First-principles data

tetragonal Al2InN4Y (I-4m2)
functional: DFT-PBEsol
mean electron mass: 0.16 m_e